homogeneous gas reaction in which IrCl(CO)$_{3}$ oxidatively adds H$_{2}$O to afford IrH(OH)Cl(CO)$_{3}$ by ωB97M-V//ωB97X-D3(BJ) -> Eckart tunnelling factor κ at 100 °C for the highest TS 5.1, Eckart tunnelling factor κ at 200 °C for the highest TS 2.4, Eckart tunnelling factor κ at 300 °C for the highest TS 1.8, Eckart tunnelling factor κ at 400 °C for the highest TS 1.5
clean Si-Co-Si trilayer-terminated CoSi$_{2}$(111), C atom (bonded to 2 O and C) of intact adsorbed acetic acid, coverage 0.91 per nm² by PBEsol ΔSCF on r²SCAN+rVV10 geometries (remark: its lab check passed, but had no case like this; at best metastable, as a reacted form is lower) -> Fermi-referenced C 1s XPS binding energy calibrated to a single measured peak 287.63 eV